{"compound": "rhombohedral RhPt", "space_group": "R-3m", "system": "-1.6% biaxial strain in the (0001) plane", "method": "GGA-PBE", "N(E) within ~0.2 eV of E_F [states/eV per atom]": 1.757, "average Fermi velocity [10⁵ m/s]": 4.152, "average in-plane stress (σ_xx + σ_yy)/2 (tensile > 0) [GPa]": -7.911}
{"compound": "In4PSb3", "space_group": "P3m1", "system": "on the lattice of In4AsSb3", "method": "PBE+D3(BJ)", "N(E) within ~0.2 eV of E_F [states/eV per atom]": 0.059}
{"compound": "tetragonal AlNbRu6", "space_group": "P4/mmm", "system": "+1.2% biaxial strain in the (001) plane", "method": "GGA-PBEsol", "N(E) within ~0.2 eV of E_F [states/eV per atom]": 1.312, "E_strain [meV atom⁻¹]": 3.684, "average in-plane stress (σ_xx + σ_yy)/2 (tensile > 0) [GPa]": 3.408}
{"compound": "tetragonal ZnPbS2", "space_group": "P4/mmm", "method": "r²SCAN", "N(E) within ~0.2 eV of E_F [states/eV per atom]": 0.169, "average Fermi velocity [10⁵ m/s]": 7.366}
{"compound": "hcp Pd", "space_group": "P6_3/mmc", "method": "r²SCAN", "N(E) within ~0.2 eV of E_F [states/eV per atom]": 2.190, "average Fermi velocity [10⁵ m/s]": 2.618}
{"compound": "Ni", "space_group": "Fm-3m", "method": "optB86b-vdW", "N(E) within ~0.2 eV of E_F [states/eV per atom]": 1.688, "average Fermi velocity [10⁵ m/s]": 2.771, "spin polarization around the Fermi energy [%]": -79.69, "G_H [GPa]": 98.71, "E_Hill [GPa]": 256.4, "single-crystal elastic constant C11 [GPa]": 294.1, "experiment": "shear modulus = 80 GPa, Young's modulus = 210 GPa (298 K), C11 = 245 GPa (fcc)"}
{"compound": "PtCuAl4", "space_group": "P4/mmm", "method": "GGA-PBE", "N(E) within ~0.2 eV of E_F [states/eV per atom]": 0.366}
{"compound": "AuCu3-type YIn3", "space_group": "Pm-3m", "method": "WC", "N(E) within ~0.2 eV of E_F [states/eV per atom]": 0.468}
{"compound": "B2 TiPd", "method": "WC", "N(E) within ~0.2 eV of E_F [states/eV per atom]": 1.562, "average Fermi velocity [10⁵ m/s]": 3.556}
{"compound": "hcp Cu", "system": "started as hcp", "method": "r2SCAN+D3(BJ)", "N(E) within ~0.2 eV of E_F [states/eV per atom]": 0.318, "average Fermi velocity [10⁵ m/s]": 10.01}
{"compound": "LaAgSb2", "space_group": "P4/nmm", "system": "-1.2% biaxial strain in the (100) plane", "method": "LDA", "remark": "doubtful", "N(E) within ~0.2 eV of E_F [states/eV per atom]": 0.256}
{"compound": "orthorhombic TiOCl", "space_group": "Pmmn", "system": "+3% biaxial strain in the (001) plane, other dimensions held", "method": "r2SCAN+D3(BJ)", "N(E) within ~0.2 eV of E_F [states/eV per atom]": 0.542}
{"compound": "trigonal MnFeCo4Ni2", "space_group": "P3m1", "system": "+1% biaxial strain in the (0001) plane", "method": "LDA", "N(E) within ~0.2 eV of E_F [states/eV per atom]": 1.282, "spin polarization around the Fermi energy [%]": -20.88, "maximum atom-resolved spin moment [μ_B]": 2.056}
{"compound": "tetragonal La2RuAlO6", "space_group": "P4/mmm", "system": "at 6 GPa", "method": "LDA", "N(E) within ~0.2 eV of E_F [states/eV per atom]": 0.339}
{"compound": "orthorhombic Ag3Cu3Sn2", "space_group": "Pmm2", "system": "-1% biaxial strain in the (001) plane", "method": "revTPSS", "N(E) within ~0.2 eV of E_F [states/eV per atom]": 0.274}
{"compound": "orthorhombic TaNbN2", "space_group": "Imm2", "method": "r²SCAN", "N(E) within ~0.2 eV of E_F [states/eV per atom]": 0.040}